formula	case	functional	remark	result
polar orthorhombic (Pca21) ZrO2 with Zn on 6.25% of the cation sites and compensating vacancies on 3.12% of the O sites	stress-free, one quasi-random Zr30Zn2O62 cell, single domain, axis 1 the long one and 3 along the polarization as counted from fluorite	r2SCAN+rVV10	-	clamped-ion piezoelectric constant e33 0.55 C/m²; internal-strain part of the piezoelectric constant e33 -1.57 C/m²; clamped-ion elastic constant C33 422 GPa
wurtzite-type AlN with scandium on 33.3% of the cation sites, segregated to every second (0001) plane	Al$_{32}$Sc$_{16}$N$_{48}$ periodic cell, no epitaxial constraint, relaxed lattice, free of domain walls	r2SCAN+rVV10	-	clamped-ion piezoelectric constant e33 -0.55 C/m²; internal-strain part of the piezoelectric constant e33 2.50 C/m²; clamped-ion elastic constant C33 365 GPa
polar orthorhombic (Pca2_1) ZrO$_{2}$, La on 6.25% of cation sites, Y on 6.25% of cation sites, compensating O vacancies on 3.12% of O sites	no applied stress, random alloy modelled by one Zr$_{28}$La$_{2}$Y$_{2}$O$_{62}$ SQS, single-domain, axis convention: 1 the longest axis, 3 parallel to P on the fluorite-referenced branch	r2SCAN+rVV10	the polar phase is strongly distorted; functionals disagree widely	clamped-ion piezoelectric constant e33 0.47 C/m²; internal-strain part of the piezoelectric constant e33 -0.65 C/m²
Mg-Ta co-doped wurtzite AlN with 8.33% Mg and 4.17% Ta on the cation sites	zero stress, one Al$_{42}$Mg$_{4}$Ta$_{2}$N$_{48}$ special quasirandom structure (SQS), single-domain	r2SCAN+rVV10	-	clamped-ion piezoelectric constant e33 -0.45 C/m²; internal-strain part of the piezoelectric constant e33 2.16 C/m²; clamped-ion elastic constant C33 446 GPa
wurtzite GaN with Ca on 8.33% of the cation sites and Hf on 8.33% of the cation sites	(0001) film at +2% biaxial strain, one quasi-random Ga40Ca4Hf4N48 cell, single domain	r2SCAN+rVV10	-	clamped-ion piezoelectric constant e33 -0.75 C/m²; internal-strain part of the piezoelectric constant e33 2.25 C/m²; clamped-ion elastic constant C33 381 GPa
wurtzite Al0.75Sc0.25N with As on 4.17% of the anion sites	stress-free, one quasi-random Al36Sc12N46As2 cell, single domain	r2SCAN+rVV10	-	clamped-ion piezoelectric constant e33 -0.49 C/m²; internal-strain part of the piezoelectric constant e33 2.47 C/m²; clamped-ion elastic constant C33 387 GPa
polar orthorhombic (Pca21) HfO$_{2}$ with Lu on 6.25% of the cation sites and Nb on 6.25% of the cation sites	no applied stress, random alloy modelled by one Hf$_{28}$Lu$_{2}$Nb$_{2}$O$_{64}$ SQS, single-domain, axis convention: 1 the longest axis, 3 parallel to P on the fluorite-referenced branch	r2SCAN+rVV10	-	clamped-ion piezoelectric constant e33 0.63 C/m²; internal-strain part of the piezoelectric constant e33 -2.03 C/m²; clamped-ion elastic constant C33 449 GPa
wurtzite Zn$_{0.67}$Mg$_{0.33}$O alloyed with Ca at 8.33% of the cation sites	zero stress, one Zn$_{28}$Mg$_{16}$Ca$_{4}$O$_{48}$ special quasirandom structure (SQS), single-domain	r2SCAN+rVV10	-	clamped-ion piezoelectric constant e33 -0.44 C/m²; internal-strain part of the piezoelectric constant e33 2.08 C/m²; clamped-ion elastic constant C33 271 GPa
Pca21-phase HfO$_{2}$ with scandium on 6.25% of its cation sites, 1.56% of its O sites vacant to compensate and a further 3.12% vacant without compensation	no applied stress, random alloy modelled by one Hf$_{30}$Sc$_{2}$O$_{61}$ SQS, single-domain, axis convention: 1 the longest axis, 3 parallel to P on the fluorite-referenced branch	r2SCAN+rVV10	-	clamped-ion piezoelectric constant e33 0.57 C/m²; internal-strain part of the piezoelectric constant e33 -2.08 C/m²; clamped-ion elastic constant C33 436 GPa
polar Pca2₁ ZrO$_{2}$ containing Ba on 3.12% of cation sites together with compensating O-site vacancies on 1.56% of O sites	biaxially strained (+2%) (001) film, one Zr$_{31}$BaO$_{63}$ special quasi-random supercell, monodomain state, direction 1 the long axis and direction 3 the polar axis, with P measured from fluorite	r2SCAN+rVV10	-	clamped-ion piezoelectric constant e33 0.57 C/m²; internal-strain part of the piezoelectric constant e33 -2.75 C/m²; clamped-ion elastic constant C33 393 GPa
polar Pca2₁ ZrO$_{2}$ containing K on 6.25% of cation sites together with compensating O-site vacancies on 4.69% of O sites	no applied stress, random alloy modelled by one Zr$_{30}$K$_{2}$O$_{61}$ SQS, single-domain, axis convention: 1 the longest axis, 3 parallel to P on the fluorite-referenced branch	r2SCAN+rVV10	a more distorted form of the stress-free polar phase is lower	clamped-ion piezoelectric constant e33 0.52 C/m²; internal-strain part of the piezoelectric constant e33 -1.80 C/m²; clamped-ion elastic constant C33 383 GPa
polar Pca2₁ Hf$_{0.5}$Zr$_{0.5}$O$_{2}$ containing Y on 6.25% of cation sites together with compensating O-site vacancies on 1.56% of O sites	biaxially strained (-1%) (001) film, one Hf$_{15}$Zr$_{15}$Y$_{2}$O$_{63}$ special quasi-random supercell, monodomain state, direction 1 the long axis and direction 3 the polar axis, with P measured from fluorite	r2SCAN+rVV10	-	clamped-ion piezoelectric constant e33 0.62 C/m²; internal-strain part of the piezoelectric constant e33 -1.78 C/m²; clamped-ion elastic constant C33 440 GPa
wurtzite AlN alloyed with Sc at 16.7% of the cation sites	film orientation (0001), 0% biaxial strain, single quasi-random Al$_{40}$Sc$_{8}$N$_{48}$ supercell, mono-domain	r2SCAN+rVV10	-	clamped-ion piezoelectric constant e33 -0.49 C/m²; internal-strain part of the piezoelectric constant e33 2.48 C/m²; clamped-ion elastic constant C33 414 GPa
Pca2₁ Hf$_{0.5}$Zr$_{0.5}$O$_{2}$ with 6.25% Ce on the cation sites	biaxially strained (0%) (111) film, one Hf$_{15}$Zr$_{15}$Ce$_{2}$O$_{64}$ special quasi-random supercell, monodomain state, direction 1 the long axis and direction 3 the polar axis, with P measured from fluorite	r2SCAN+rVV10	-	clamped-ion piezoelectric constant e33 0.64 C/m²; internal-strain part of the piezoelectric constant e33 -2.20 C/m²; clamped-ion elastic constant C33 430 GPa
polar orthorhombic (Pca2_1) ZrO$_{2}$, La on 3.12% of cation sites, Y on 3.12% of cation sites, compensating O vacancies on 1.56% of O sites	no applied stress, random alloy modelled by one Zr$_{30}$LaYO$_{63}$ SQS, single-domain, axis convention: 1 the longest axis, 3 parallel to P on the fluorite-referenced branch	r2SCAN+rVV10	-	clamped-ion piezoelectric constant e33 0.61 C/m²; internal-strain part of the piezoelectric constant e33 -2.32 C/m²; clamped-ion elastic constant C33 409 GPa
polar orthorhombic (Pca21) HfO$_{2}$ with Ga on 12.5% of the cation sites and Nb on 12.5% of the cation sites	no applied stress, random alloy modelled by one Hf$_{24}$Ga$_{4}$Nb$_{4}$O$_{64}$ SQS, single-domain, axis convention: 1 the longest axis, 3 parallel to P on the fluorite-referenced branch	r2SCAN+rVV10	functionals disagree widely	clamped-ion piezoelectric constant e33 0.58 C/m²; internal-strain part of the piezoelectric constant e33 -2.44 C/m²